Calculated properties

| Formula | Symmetry | Method | Theoretical E_gap [eV] |
|---|---|---|---|
| Li₅SbO₅ | C2/m | r2SCANh | 4.80 |
| MgIr₂Sn₂ intermetallic | P4/nmm | WC | 0.00 |
| Au6Sn2Bi3Sb | Amm2 | optB88-vdW | 0.00 |
| lithium strontium bismuth antimonide Li₄Sr₄Bi₃Sb | I4mm | GW (G₀W₀@r2SCAN) | 1.48 |